[DFT (PBEsol)] Mo4Cr3N7 (space group C2/m): mean density of states in a window of roughly ±0.4 eV centred on EF = 0.498 states/eV per atom, spin polarization near EF = 14.54 %, largest atomic spin magnetic moment = 2.528 μB
[DFT (LDA)] Na3SbSeS3 (space group R3m), -1.5% biaxial strain in the (0001) plane (remark: doubtful): effective mass of electrons = 0.74 m_0
[Stillinger-Weber (force field)] 8H-SZn, -2% biaxial strain parallel to (0001): strain energy = 6.528 meV atom⁻¹, direction-averaged in-plane stress σip (positive for tension) = -3.062 GPa
[GFN1-xTB (tight binding)] Mo3VS8 (space group Imm2), +1.5% uniaxial strain along [001], other dimensions held (remark: doubtful: it relaxed to a cell whose proportions differ from the given one's by over 8%): calculated energy band gap = 0.0 eV
[DFT (r2SCAN)] L11 NiCu (space group R-3m), -3.6% biaxial strain in the (0001) plane, other dimensions held (remark: doubtful): net spin moment = 0.1 Bohr magnetons per atom
[MACE-MPA-0 (machine-learned potential)] N5NbZr4 (space group R-3m): E_f = -1.6 eV atom⁻¹
[HSEsol] AlBiO3 (space group I4/mcm): calculated lowest direct bandgap = 2.633 eV
[hybrid DFT (HSE06)] O6PbSrTi2 (space group I4mm): calculated lowest direct bandgap = 3.640 eV
[HSE06@PBE] MoO9W2 (space group Cmmm), -0.75% biaxial strain parallel to (001): calculated energy band gap = 1.9 eV
[DFT (PBEsol)] In3Lu (space group Pm-3m) (remark: without LO-TO splitting): maximum zone-center phonon frequency (no LO-TO splitting) = 145 1/cm
[DFT (PBEsol)] O8PbRu3 (space group C2/m), uniaxial strain ∥ [001]: -1%: a-axis length = 9.091 Å, unit cell dimension b = 6.459 Å, cell parameter along the c axis = 4.616 Å, density = 7.825 g/cm³, mean nearest-neighbor separation = 1.955 Å, shortest O–neighbor distance in the first coordination shell = 1.906 Å
[DFT (PBE)] HfO6Sr2Ti (space group P4/m), +1.5% biaxial strain parallel to (001): a-axis length = 5.752 Å, cell parameter along the c axis = 4.050 Å, density = 6.166 g/cm³, mean nearest-neighbor separation = 2.147 Å, shortest Hf–neighbor distance in the first coordination shell = 2.025 Å, d_max from Hf to its first coordination shell = 2.098 Å
[DFT (r2SCAN)] In2GaAlN4 (space group Pm): hole conductivity effective mass (directional harmonic mean) = 0.409 m_0
[DFT (PBEsol)] HfAuGe (space group P-62m), at 2 GPa: a-axis length = 6.776 Å, cell parameter along the c axis = 3.952 Å, density = 14.20 g/cm³, mean nearest-neighbor separation = 2.624 Å, mean bond length between the Au site and its 12 nearest neighbours = 2.919 Å
[EAM (force field)] Ti2Zr (space group P6/mmm), +0.5% biaxial strain parallel to (0001) (remark: without LO-TO splitting): maximum zone-center phonon frequency (no LO-TO splitting) = 267 1/cm
[DFT (r2SCAN)] MgO2Zn (space group R-3m), uniaxial strain ∥ [0001]: -1.2% (remark: doubtful): hole conductivity effective mass (directional harmonic mean) = 1.125 m_0